ScBiAl2O6 (R3), neutral Sc vacancy, 40-atom cell
functional: r2SCAN
avg. 1NN radial relaxation around the defect (+ outward, − inward): 0.235 Å
maximum host-atom displacement Δr_max: 0.300 Å